Computed values

Calculations on Sc on In's site in zinc-blende InP in F-43m (charge 0, atom: In with 4 P at 2.56 Å, 4.2 Å from the defect) with PBEsol ΔSCF on r2SCAN geometries (remark: such values missed their lab check, which had only other elements; one k-point can split like atoms by about 0.3 eV) yield an In 3d core-level binding energy shift from the defect-free crystal of 0.00 eV. With r2SCAN on r2SCAN+rVV10 geometries, we obtain for an N atom (in C8H24N4Ta; bonded to 2 C and Ta; N-C 1.45 to 1.46 Å, N-Ta 2.04 Å) of the adsorbed product of the step Ta(NMe2)5 → Ta(NMe2)4* + NMe2* on unpassivated germanium (100) in the p(2×2) tilted-dimer structure (coverage 0.78 per nm²) (remark: the product may have lower forms) a ground-state q$_{Bader}$(N) of -1.23 e, a final-state partial charge on N from Bader analysis, including the charge of the core hole of -1.19 e and an adsorbate Bader electron gain in the core-hole state (overstates charge transfer) of 0.40. Calculations on As-doped ZnO (P63mc, 6.25% of Zn sites substituted, 2.6×10²¹ cm⁻³) (periodic array of neutral dopants, at the undoped r2SCAN lattice, site symmetry m, no spin-orbit coupling) with r²SCAN (remark: the same calculation in HSE06 missed its lab check) yield a free-carrier optical mass for light polarised along c (rigid-band host, equal electron concentration) of 0.570 m_e and an in-plane (⊥ c) electron optical mass for the rigid-band host at equal carrier concentration of 0.592 m_e. With RPBE on r2SCAN+rVV10 geometries, we obtain for an orthorhombic (Pca2_1) Hf$_{0.5}$Zr$_{0.5}$O$_{2}$(001) ferroelectric capacitor with W(110) electrodes at zero bias (8 cation planes thick, ordered alloy, bcc W strained to fit the film, abrupt single-domain model, polarization counted from cubic fluorite, with 1/6 O added for each outermost cation at its top interface, polarized away from the top interface) (remark: not checked against measurements) an electron barrier shift ΔΦ$_{e}$ at the upper interface (nonstoichiometric minus stoichiometric) of 0.00 eV.